{"formula": "cubic Sr2ZrGeO6", "sg": "Fm-3m", "xc": "DFT (PBEsol)", "ΔH_f [eV atom⁻¹]": -2.92}
{"formula": "BiSbTe3", "case": "two-dimensional crystal", "xc": "PET-OMat-S (machine-learned potential)", "ΔH_f [eV atom⁻¹]": -0.18}
{"formula": "monoclinic SnSi5C2Ge4", "sg": "Cm", "xc": "DFT (PBEsol)", "remark": "doubtful: it includes the strain energy of another functional's geometry", "ΔH_f [eV atom⁻¹]": 0.24}
{"formula": "ZrTe", "sg": "F-43m", "xc": "optB86b-vdW", "ΔH_f [eV atom⁻¹]": -0.02}
{"formula": "TiMoSeTe3", "case": "two-dimensional crystal", "xc": "PET-OMat-S (machine-learned potential)", "ΔH_f [eV atom⁻¹]": -0.51}
{"formula": "tetragonal Mg2SnPBr3", "sg": "P4/mmm", "xc": "PBE+D3", "ΔH_f [eV atom⁻¹]": -0.93}
{"formula": "hexagonal Fe2CoPd", "sg": "P-6m2", "xc": "DFT (PBEsol)", "ΔH_f [eV atom⁻¹]": 0.12}
{"formula": "MgZrO3", "sg": "I4/mcm", "xc": "DFT (PBE)", "ΔH_f [eV atom⁻¹]": -2.74}
{"formula": "hexagonal Ga3V3As8", "sg": "P-6", "xc": "r²SCAN+rVV10", "ΔH_f [eV atom⁻¹]": 0.03}
{"formula": "trigonal HfSi3C2Ge2", "sg": "P3m1", "xc": "PET-OMAD-S (machine-learned potential)", "ΔH_f [eV atom⁻¹]": 0.09}
{"formula": "orthorhombic Pb2AsTaO6", "sg": "Amm2", "xc": "DFT (PBEsol)", "ΔH_f [eV atom⁻¹]": -1.77}
{"formula": "LiCu2", "sg": "P6/mmm", "xc": "DFT (PBEsol)", "ΔH_f [eV atom⁻¹]": 0.05}
{"formula": "BeHg2", "sg": "Amm2", "xc": "TPSS", "remark": "doubtful: it includes the strain energy of another functional's geometry", "ΔH_f [eV atom⁻¹]": 0.33}
{"formula": "hexagonal AgAl7", "sg": "P-6m2", "xc": "PET-OMat-S (machine-learned potential)", "ΔH_f [eV atom⁻¹]": 0.02}
{"formula": "tetragonal La2Pt3Pd3", "sg": "P-4m2", "xc": "DFT (PBEsol)", "ΔH_f [eV atom⁻¹]": -0.74}
{"formula": "ZnCd2F2Br4", "sg": "Pmmm", "xc": "DFT-LDA", "ΔH_f [eV atom⁻¹]": -1.34}
{"formula": "monoclinic In4ScAl3N8", "sg": "Cm", "xc": "DFT-LDA", "remark": "doubtful: it includes the strain energy of another functional's geometry", "ΔH_f [eV atom⁻¹]": -0.93}
{"formula": "trigonal Re2S3Se", "sg": "P3m1", "xc": "rev-vdW-DF2", "ΔH_f [eV atom⁻¹]": -0.32}
{"formula": "trigonal CdHg4S5", "sg": "P3m1", "xc": "PET-OMat-S (machine-learned potential)", "ΔH_f [eV atom⁻¹]": -0.23}
{"formula": "ScB2N3", "sg": "Amm2", "xc": "DFT-LDA", "remark": "doubtful: it includes the strain energy of another functional's geometry", "ΔH_f [eV atom⁻¹]": -1.20}
{"formula": "Mn3SnN", "sg": "R-3m", "xc": "MACE-MPA-0 (machine-learned potential)", "remark": "doubtful", "ΔH_f [eV atom⁻¹]": -0.22}
{"formula": "orthorhombic PbB2CGe", "sg": "Ima2", "xc": "DFT (PBEsol)", "ΔH_f [eV atom⁻¹]": 0.65}
{"formula": "HfZrTi2Te8", "sg": "P2/m", "xc": "PBE+D3(BJ)", "ΔH_f [eV atom⁻¹]": -0.77}
{"formula": "orthorhombic LiAuS", "sg": "Fddd", "xc": "PBE+D3(BJ)", "ΔH_f [eV atom⁻¹]": -0.78}